Q: What does AM05 give for 4H-Ge (P6_3/mmc) (sheared by +3% between the [11-20] and [1-100] axes) (remark: doubtful: the k-mesh, or the interpolation on it, may be too coarse)?
A: The reflectance R at λ = 589 nm is 49.09 % and the refractive index at 589 nm is 4.974.
As measured, unstrained Ge (diamond, Fd-3m) has a refractive index of 4.02 (298 K).

Q: What does AM05 give for tetragonal AuZn2Pb (P4/mmm)?
A: The reflectance R at λ = 589 nm is 85.56 %, the refractive index at 589 nm is 1.334, the extinction coefficient κ (λ = 589 nm) is 5.614, the refractive index at 193 nm is 0.701 and the extinction coefficient κ (λ = 193 nm) is 1.717.

Q: What does PBEsol give for monoclinic Ca4HfPtO8 (P2/m) ((010) biaxial strain, ε = -4.5%)?
A: The reflectance R at λ = 589 nm is 17.76 %, the refractive index at 589 nm is 2.456, the extinction coefficient κ (λ = 589 nm) is 0.014, the refractive index at 193 nm is 2.399 and the extinction coefficient κ (λ = 193 nm) is 1.113.

Q: What does HSE06+BSE give for orthorhombic Al4SiO4 (Cmc2_1)?
A: The reflectance R at λ = 589 nm is 13.21 % and the refractive index at 589 nm is 2.142.

Task: estimate the PBEsol result for orthorhombic In3Al3PSb5 (Pmm2) (in the In3Ga3PSb5 lattice).
Answer: reflectance R at λ = 589 nm 71.70 %, refractive index at 589 nm 3.298, extinction coefficient κ (λ = 589 nm) 5.305 and extinction coefficient κ (λ = 193 nm) 2.290

Q: What does PBEsol give for trigonal BaOsSbO6 (P312)?
A: The reflectance R at λ = 589 nm is 18.70 %, the refractive index at 589 nm is 2.524, the extinction coefficient κ (λ = 589 nm) is 0.033, the refractive index at 193 nm is 2.284 and the extinction coefficient κ (λ = 193 nm) is 1.140.

Q: What does r2SCAN give for orthorhombic Ir2NiCuAl6 (Amm2) (at 2.5 GPa)?
A: The reflectance R at λ = 589 nm is 42.05 %, the refractive index at 589 nm is 2.989, the extinction coefficient κ (λ = 589 nm) is 2.172, the refractive index at 193 nm is 1.944 and the extinction coefficient κ (λ = 193 nm) is 2.363.

Q: What does PBEsol give for HfTiP (P-62m) (+0.5% uniaxial strain along [11-20])?
A: The reflectance R at λ = 589 nm is 58.79 %, the refractive index at 589 nm is 2.740, the extinction coefficient κ (λ = 589 nm) is 3.551, the refractive index at 193 nm is 2.123 and the extinction coefficient κ (λ = 193 nm) is 2.109.

Task: estimate the PBEsol result for tetragonal Bi2FeAlO6 (P4/mmm) (remark: doubtful).
Answer: reflectance R at λ = 589 nm 28.75 %, refractive index at 589 nm 3.094, extinction coefficient κ (λ = 589 nm) 0.781, refractive index at 193 nm 2.147 and extinction coefficient κ (λ = 193 nm) 2.299

Task: estimate the LAK result for CuAl2-type FeGe2.
Answer: reflectance R at λ = 589 nm 55.66 %, refractive index at 589 nm 3.568, extinction coefficient κ (λ = 589 nm) 3.365, refractive index at 193 nm 1.082 and extinction coefficient κ (λ = 193 nm) 2.872

Task: estimate the EV93 result for cubic Sr2GePtO6 (Fm-3m).
Answer: reflectance R at λ = 589 nm 19.93 %, refractive index at 589 nm 2.570, extinction coefficient κ (λ = 589 nm) 0.306, refractive index at 193 nm 1.691 and extinction coefficient κ (λ = 193 nm) 0.696

Q: What does PBEsol give for tetragonal Cs2PtF5 (P4/mmm) (remark: doubtful: the k-mesh, or the interpolation on it, may be too coarse)?
A: The reflectance R at λ = 589 nm is 1.910 %, the refractive index at 589 nm is 0.766 and the extinction coefficient κ (λ = 589 nm) is 0.071.

Task: estimate the r2SCAN result for tetragonal Hf2VIn (P4/mmm) ((001) biaxial strain, ε = -0.5%).
Answer: reflectance R at λ = 589 nm 49.07 %, refractive index at 589 nm 4.218, extinction coefficient κ (λ = 589 nm) 2.429, refractive index at 193 nm 1.076 and extinction coefficient κ (λ = 193 nm) 2.086

Q: What does r2SCAN give for rhombohedral HgO (R3m) (in the CdO lattice)?
A: The reflectance R at λ = 589 nm is 20.76 %, the refractive index at 589 nm is 2.264, the extinction coefficient κ (λ = 589 nm) is 0.880, the refractive index at 193 nm is 1.795 and the extinction coefficient κ (λ = 193 nm) is 0.459.
Experimentally, unstrained HgO (yellow, Pnma) has a refractive index of 2.37.

Q: What does OFR2 give for monoclinic SbTeSe3 (P2_1/m) (at 1.5 GPa) (remark: doubtful: the cell's symmetry or starting geometry may have kept it from a lower structure)?
A: The reflectance R at λ = 589 nm is 43.38 %, the refractive index at 589 nm is 3.094, the extinction coefficient κ (λ = 589 nm) is 2.257, the refractive index at 193 nm is 1.107 and the extinction coefficient κ (λ = 193 nm) is 1.582.

Task: estimate the HLE17 result for trigonal SnMo3S2Se6 (P3m1).
Answer: reflectance R at λ = 589 nm 44.42 %, refractive index at 589 nm 3.954, extinction coefficient κ (λ = 589 nm) 1.979, refractive index at 193 nm 1.427 and extinction coefficient κ (λ = 193 nm) 2.141

Task: estimate the OFR2 result for Ta3SBr7 (Cm) (+3% uniaxial strain along [010], other dimensions held).
Answer: reflectance R at λ = 589 nm 24.19 %, refractive index at 589 nm 2.876, extinction coefficient κ (λ = 589 nm) 0.389, refractive index at 193 nm 2.561 and extinction coefficient κ (λ = 193 nm) 1.465

Task: estimate the r2SCAN result for rhombohedral TiNb3S6Se2 (R-3m).
Answer: reflectance R at λ = 589 nm 29.33 %, refractive index at 589 nm 2.240, extinction coefficient κ (λ = 589 nm) 1.477, refractive index at 193 nm 1.763 and extinction coefficient κ (λ = 193 nm) 1.932

Q: What does OFR2 give for monoclinic GaIn3N2Sb2 (Pm)?
A: The reflectance R at λ = 589 nm is 58.08 %, the refractive index at 589 nm is 2.322, the extinction coefficient κ (λ = 589 nm) is 3.334, the refractive index at 193 nm is 1.079 and the extinction coefficient κ (λ = 193 nm) is 1.884.

Q: What does r2SCAN-L give for tetragonal TaW5Mo4 (P4/mmm) ((001) biaxial strain, ε = +1.5%)?
A: The reflectance R at λ = 589 nm is 57.83 %, the refractive index at 589 nm is 3.810, the extinction coefficient κ (λ = 589 nm) is 3.606, the refractive index at 193 nm is 0.994 and the extinction coefficient κ (λ = 193 nm) is 3.090.

Task: estimate the PBEsol result for orthorhombic CuInSnSe4 (Imma).
Answer: reflectance R at λ = 589 nm 34.33 %, refractive index at 589 nm 3.646, extinction coefficient κ (λ = 589 nm) 0.789, refractive index at 193 nm 1.531 and extinction coefficient κ (λ = 193 nm) 2.080

Q: What does DSH give for normal spinel MgAl2O4 (uniaxial strain ∥ [111]: +1.5%)?
A: The reflectance R at λ = 589 nm is 5.110 %, the refractive index at 589 nm is 1.584, the extinction coefficient κ (λ = 589 nm) is 0.000, the refractive index at 193 nm is 1.676 and the extinction coefficient κ (λ = 193 nm) is 0.000.
Measurements on unstrained MgAl2O4 (cubic spinel, Fd-3m) find a refractive index of 1.72 (ceramic).

Task: estimate the r2SCAN result for Sr6CTeCl6 (P4/mmm) (on the lattice of Ca6CTeCl6).
Answer: reflectance R at λ = 589 nm 10.32 %, refractive index at 589 nm 1.793, extinction coefficient κ (λ = 589 nm) 0.443, refractive index at 193 nm 2.103 and extinction coefficient κ (λ = 193 nm) 0.548

Q: What does WC give for B2 ScRh (Pm-3m)?
A: The reflectance R at λ = 589 nm is 44.56 %, the refractive index at 589 nm is 1.982, the extinction coefficient κ (λ = 589 nm) is 2.325, the refractive index at 193 nm is 0.801 and the extinction coefficient κ (λ = 193 nm) is 2.623.

Task: estimate the SOGGA result for tetragonal NbFeGa5 (P4/mmm).
Answer: reflectance R at λ = 589 nm 51.08 %, refractive index at 589 nm 3.068, extinction coefficient κ (λ = 589 nm) 2.922, refractive index at 193 nm 1.283 and extinction coefficient κ (λ = 193 nm) 3.159

Task: estimate the r2SCAN result for tetragonal MgHfYAg (P4mm).
Answer: reflectance R at λ = 589 nm 59.65 %, refractive index at 589 nm 2.645, extinction coefficient κ (λ = 589 nm) 3.597, refractive index at 193 nm 1.115 and extinction coefficient κ (λ = 193 nm) 1.663

Q: What does PBEsol give for orthorhombic Ca2GeSe4 (Cmmm) (in the Ca2SnSe4 lattice)?
A: The reflectance R at λ = 589 nm is 20.37 %, the refractive index at 589 nm is 2.584, the extinction coefficient κ (λ = 589 nm) is 0.368, the refractive index at 193 nm is 1.518 and the extinction coefficient κ (λ = 193 nm) is 2.258.

Q: What does r2SCAN give for tetragonal CoPt2Ni3Si6 (P4mm) (uniaxial strain ∥ [110]: +0.5%)?
A: The reflectance R at λ = 589 nm is 51.13 %, the refractive index at 589 nm is 3.463, the extinction coefficient κ (λ = 589 nm) is 2.903, the refractive index at 193 nm is 2.014 and the extinction coefficient κ (λ = 193 nm) is 2.481.

Q: What does TPSS give for IrRh2Pt12 (I4/m) (at 20 GPa)?
A: The reflectance R at λ = 589 nm is 78.34 %, the extinction coefficient κ (λ = 589 nm) is 5.413, the refractive index at 193 nm is 1.027 and the extinction coefficient κ (λ = 193 nm) is 1.451.

Q: What does LAK give for trigonal Ru2BiO6 (P-31m) (+3% (0001) biaxial strain, out-of-plane dimension fixed)?
A: The reflectance R at λ = 589 nm is 19.27 %, the refractive index at 589 nm is 2.365, the extinction coefficient κ (λ = 589 nm) is 0.628, the refractive index at 193 nm is 1.822 and the extinction coefficient κ (λ = 193 nm) is 1.576.

Q: What does r2SCAN give for tetragonal Cu4TeSe5 (I4/m)?
A: The reflectance R at λ = 589 nm is 60.65 %, the refractive index at 589 nm is 2.592, the extinction coefficient κ (λ = 589 nm) is 3.666, the refractive index at 193 nm is 1.229 and the extinction coefficient κ (λ = 193 nm) is 1.619.

Q: What does HSE06 give for InLuGe2O7 (C2/m) (on the lattice of InScGe2O7)?
A: The reflectance R at λ = 589 nm is 8.845 %, the refractive index at 589 nm is 1.847, the extinction coefficient κ (λ = 589 nm) is 0.000, the refractive index at 193 nm is 2.174 and the extinction coefficient κ (λ = 193 nm) is 0.226.